[VASP (HSE06 single points, Freysoldt)] three-coordinated vacancy in the HfO₂ layer of a HfO₂ (5 nm)/SiO₂ (3.35 nm) stack: binding energy = 0.000 eV, memory window width = 4.77 V, log10 of the retention time in seconds = 7.72, common logarithm of the time to erase in seconds = 0.119